Computed values

tetragonal Ta<sub>4</sub>Zr<sub>5</sub>C<sub>5</sub>N<sub>4</sub>(001) surface (space group I4/mmm) by DFT-r2SCAN -> work function 2.89 eV
orthorhombic RhMnGe(101) surface (space group Pnma) by DFT-r2SCAN -> work function 4.34 eV